Simulation summary

r2SCAN predicts that tetragonal ordered In0.4Ga0.6As0.8P0.2 [I-4m2, No. 119] has a density of 5.227 g/cm³, a mean distance to the nearest neighbour of 2.493 Å, a lattice constant a of 4.097 Å, a lattice constant c of 29.14 Å and a mean distance from the P site to its 4 nearest neighbours of 2.544 Å.
r2SCAN gives Ba2CuPdSn6 [Amm2] a density of 7.083 g/cm³, a mean distance to the nearest neighbour of 2.866 Å, a lattice constant a of 6.985 Å, a lattice constant b of 6.988 Å, a lattice constant c of 11.11 Å and a mean distance from Pd to its 5 nearest neighbours of 2.704 Å.
r2SCAN predicts that baddeleyite-type TiO2 [P21/c, No. 14] has a density of 4.570 g/cm³, a mean distance to the nearest neighbour of 1.906 Å, a lattice constant a of 4.804 Å, a lattice constant b of 4.867 Å, a lattice constant c of 5.040 Å and a β of the conventional cell of 99.88 °. In the lab, it shows a density of 4.72 g/cm³ (akaogiite).
PBEsol predicts that TaPt [Cmcm] has a density of 19.14 g/cm³, a mean distance to the nearest neighbour of 2.739 Å, a lattice constant a of 2.787 Å, a lattice constant b of 10.40 Å, a lattice constant c of 4.501 Å and a mean distance from the Ta site to its 9 nearest neighbours of 2.781 Å.